{"compound": "ZrO2", "space_group": "P42/nmc", "system": "La substituting for Zr, 1 in 8", "method": "PBE", "net spin moment of the cell [μB]": 0.997, "largest spin moment on one atom [μB]": 0.081}
{"compound": "scheelite HfGeO4", "system": "V_Hf^0 defect, 24-atom simulation cell", "method": "PBEsol", "net spin moment of the cell [μB]": 4, "largest spin moment on one atom [μB]": 0.479}
{"compound": "VHfO4", "space_group": "Pmn21", "system": "Sb_V defect, 1-in-4 replacement", "method": "r2SCAN", "net spin moment of the cell [μB]": 3.999, "largest spin moment on one atom [μB]": 1.420}
{"compound": "Ti2SrBaO6", "space_group": "Pmm2", "system": "F_O defect (site 2 of 4), x_F = 16.7%", "method": "PBEsol", "remark": "doubtful", "net spin moment of the cell [μB]": 0.440, "largest spin moment on one atom [μB]": 0.206}
{"compound": "hexagonal CrSi2", "system": "Cr_Si^0 defect, 27-atom simulation cell", "method": "PBEsol", "net spin moment of the cell [μB]": 2.031, "largest spin moment on one atom [μB]": 1.859}
{"compound": "Zn5Cd3S4Se4", "space_group": "P1", "system": "V_Cd^0 defect (site 3 of 3), 32-atom simulation cell", "method": "PBEsol+D3", "remark": "doubtful", "net spin moment of the cell [μB]": 0.222, "largest spin moment on one atom [μB]": 0.051}
{"compound": "Mo4SSe7", "space_group": "P3m1", "system": "V_Mo^0 defect (site 1 of 4), 36-atom simulation cell", "method": "LDA", "remark": "doubtful", "net spin moment of the cell [μB]": 0.000}
{"compound": "BiSbSeTe2", "system": "As_Te defect (site 2 of 4) in a sheet, 1-in-8 replacement", "method": "PBE", "remark": "doubtful", "net spin moment of the cell [μB]": 1}